Calculated properties

r2SCAN ΔSCF on r2SCAN+rVV10 geometries run on clean CoSi2(111) with the surface stacking sequence Si/Co/Si, Cl atom (in Cl3Ge; bonded to Ge; one of 2 alike) of reacted GeCl4 (split into Cl3Ge (on Co and Si) and Cl (on Co and Si)), coverage 0.91 per nm² (remark: not checked against measurements; other products may be lower) finished: core-level Cl 2p3/2 binding-energy shift (relative to Cl bonded to Ge in gaseous GeCl4, after adding the adsorbate-free surface's work function) = -2.75 eV, initial-state part of the Cl 2p3/2 shift (relative to Cl bonded to Ge in gaseous GeCl4, after adding the adsorbate-free surface's work function) = -0.41 eV, final-state (screening) part of the Cl 2p3/2 shift (relative to Cl bonded to Ge in gaseous GeCl4, after adding the adsorbate-free surface's work function) = -2.34 eV
HSE06 run on free-standing single layer of 1T-SnSe2 with one Sn atom missing (remark: the carrier is lower when delocalised; such values missed their lab check) finished: transition level above valence band (-1/-2) = 1.84 eV, transition level below conduction band (-1/-2) = -0.32 eV, transition level relative to the vacuum level (-1/-2) = -4.73 eV
LDA + Landauer transport run on pair of C40-VSi2(0001) leads joined through 7 × 10¹⁴ atoms cm⁻² of chlorine, listed from the bottom up, close-packed rows parallel (remark: the same calculation in r2SCAN missed its lab check on sharp joins of pure metals; an idealized interface; its magnetic state is unsure) finished: specific resistance of one spin channel alone (spin up) = 13.4 fΩ m², specific resistance of one spin channel alone (spin down) = 13.5 fΩ m²
HISS run on O-vacancy defect near the interface of an amorphous Hf0.5Zr0.5O2 film on amorphous SiO2, 5.6 Å into the amorphous Hf0.5Zr0.5O2 from interface 1, at a site bonded to 3 Zr (remark: one site in one model; not converged with the cell's size; a lower structure may be missing; the same calculation in HSE06 missed its lab check) finished: transition level above valence band of amorphous Hf0.5Zr0.5O2 (+2/+1) = 4.70 eV
rev-vdW-DF2//r2SCAN+rVV10 run on bare Ru(0001), pentakis(dimethylamido)tantalum adsorbed on a full inhibitor layer of bis(dimethylamino)dimethylsilane (bound by SiMe2(NMe2)2 → SiC6H17N2* + ½ H2; 1.9 per nm²), 1.57 nm² cell (remark: not checked against measurements) finished: molecular adsorption energy (negative if bound) = -0.61 eV
r2SCAN+rVV10 run on vitreous Al2O3, reaction Al-O + H2 → Al-H + H-O of one molecule with one Al-O bond, at one 1.79 Å bond picked as typical, with the attacked Al bonded to 5 O, and the leaving O to 3 Al at angles of 121° and 129° to the bond (remark: a learned potential made the glass; other bonds change too; the attacked bond doesn't fully break) finished: zero-point correction to the reaction energy (from the free gas and the empty glass) = 0.26 eV
r2SCAN+rVV10 run on (101) crystal face of the monoclinic P21/c polymorph of HfO2, with water at a chemical potential of -1.0 eV from a free molecule's energy at 0 K, lowest termination found (remark: this method missed its lab check) finished: surface energy = 1.26 J/m²
HSE06 on r2SCAN geometries run on amorphous InGaZnO4, O atom (bonded to 3 In; 2.71 Å from the defect) at an O vacancy (charge 0; the missing O was bonded to 3 In and 1 Ga; nearest metals Ga at 1.8 Å, In at 2.0 Å, In at 2.3 Å, In at 2.6 Å and Ga at 3.6 Å) (remark: such values missed their lab check; a learned potential made the glass; it may ionize in a larger cell) finished: quadrupole coupling C_Q of ¹⁷O = 5.28 MHz
HSE06 run on α-quartz SiO2, F_i-F_O, charge -1, spin 1/2, about C1 symmetry, nucleus: Si with 3 O at 1.63 to 1.65 Å, with the most spin (remark: this charge is never the stable one; the isotropic part lacks core polarization) finished: principal ²⁹Si hyperfine value (smallest in size) = -1196 MHz, principal ²⁹Si hyperfine value (middle in size) = -1200 MHz, principal ²⁹Si hyperfine value (largest in size) = -1360 MHz
HSE06 on r2SCAN geometries run on 4H polytype of SiC (P6₃mc) with phosphorus substituted for 2.78% of its carbon atoms (1.3×10²¹ dopants per cm³), periodic array of neutral dopants, site beside 4 Si (hexagonal), at the undoped r2SCAN lattice, site symmetry 3m, no spin-orbit coupling (remark: this method missed its lab check; another form is close in energy, and other methods may prefer it) finished: optical effective mass along c (undoped host with as many electrons in rigid bands) = 0.695 m_e, optical effective mass perpendicular to c (undoped host with as many electrons in rigid bands) = 0.365 m_e
r2SCAN on HSE06 geometries run on Si, Re_Si defect, charge +1, spin 1, about Td symmetry, nucleus: Re with 4 Si at 2.41 Å, part of the defect and with the most spin (remark: transition-metal guests' couplings missed their lab check; the orbital term is left out, and may be large) finished: isotropic ¹⁸⁷Re hyperfine coupling a = 465 MHz, axial ¹⁸⁷Re hyperfine coupling b (A∥ = a + 2b) = 0.00 MHz
LAK on r2SCAN geometries run on InP (F-43m) with 6.25% of the In atoms replaced by Sn (1.2×10²¹ cm⁻³), periodic array of neutral dopants, at the undoped r2SCAN+rVV10 lattice, no spin-orbit coupling (remark: the same calculation in HSE06 missed its lab check; its carriers are neither clearly free nor bound) finished: computed change in the band gap on doping (between the host-like band edges) = -0.145 eV